At the DD-r2SCANH level, C3H3BrO2 [Cmc21] shows an optical absorption threshold at 10 per micron of 5.775 eV, a reflectivity at 589 nm of 7.134 %, a real part of the complex refractive index at 589 nm of 1.729, an extinction coefficient κ (λ = 589 nm) of 0.000, a real part of the complex refractive index at 193 nm of 1.538 and an extinction coefficient κ (λ = 193 nm) of 1.244.
At the MACE-MPA-0 (machine-learned potential) level, Ba4Co [Pm-3m] shows a bulk modulus of 14 GPa.
At the HSE06+D3(BJ) level, C4H8N10O8 [P-1] (-3% biaxial strain in the (001) plane) shows a calculated band gap Eg of 3.7 eV.
According to r2SCAN meta-GGA, MnAgCuAl [F-43m] (+1% biaxial strain in the (001) plane) has a net spin moment of 1.0 Bohr magnetons per atom.